orthorhombic Ga3In2BAs6 (Pmm2), neutral Ga-on-In antisite defect (GaIn) (site 1 of 2), 24-atom supercell, elemental reference states
functional: BEEF-vdW
remark: doubtful: it includes the strain energy of another functional's geometry
formation energy E_f: -0.7 eV